Crystal; System; Functional; Mean length of the Si atom's bonds to the host (in the top atomic layer (a covered site)) [Å]; Mean length of the Si atom's bonds to the host (in the top atomic layer (a threefold site next to one anion)) [Å]; Mean length of the Si atom's bonds to the host (in the third atomic layer) [Å]; Mean length of the Si atom's bonds to the host (in the fifth atomic layer) [Å]; Mean length of the Si atom's bonds to the host (in the seventh atomic layer) [Å]; Mean length of the Si atom's bonds to the host (in the ninth atomic layer) [Å]
H-covered InP(001)-2×2; neutral Si atom on P's site, one H on each dimer, 1.39 nm² cell; r2SCAN+rVV10; 2.53; 2.49; 2.59; 2.54; 2.55; 2.54